Simulation summary

Compound, Symmetry, System, Functional, E_surf [J/m2]
MgAu2Ga, "P63/mmc, #194", (21-30) surface plane, r²SCAN, 1.05